Computed values

crystal; symmetry; theory; result
LiAsF4; C2; r2SCAN; formation energy -2.51 eV per atom
Mo2TcO8; C2/m; r2SCAN+rVV10; energy above competing phases 37 meV/atom
FeNbCl6; C2; r2SCAN+U; volume 26.5 Å³ per atom
Ca2LaCu; Pnma; PBE; formation energy -0.03 eV per atom